DFT results

tetragonal Y2NbFeSi2 (P-4m2, tetragonal), Ru incorporated on the Fe sublattice, substituted fraction x = 1/4
functional: HSE06 hybrid DFT
substitutional energy: -0.65 eV

tetragonal Ba2Y2Bi2S (I4/mmm, tetragonal), (1 0 0) face, thickness t = 10.3 Å
functional: rev-vdW-DF2
electronic DOS in a window of about ±0.2 eV centered on the Fermi energy: 1.036 states/eV per atom

cubic Cs2MnBr6 (Fm-3m, cubic), (1 1 1) face, thickness t = 12.2 Å
functional: EV93
largest atomic spin magnetic moment: 3.134 Bohr magnetons

monoclinic Ba3YSb3 (C2/c, monoclinic), Ti incorporated on the Y sublattice, substituted fraction x = 1/4
functional: optB88-vdW
total spin moment per cell: 1 Bohr magnetons
largest atomic spin magnetic moment: 0.902 Bohr magnetons